At the r2SCAN level, CaPd2SiAs (I4mm) shows a formation energy of -0.85 eV per atom.
According to r2SCAN, Ce2CuPuS5 (Cmc2_1) has a formation energy of -1.98 eV per atom.